First-principles data

Formula, Space group, System, Method, N(E) within ~0.4 eV of EF [states/eV per atom]
Ti2Sn, P63/mmc, "In substituting for Sn, 25% In", DFT-r2SCAN, 0.772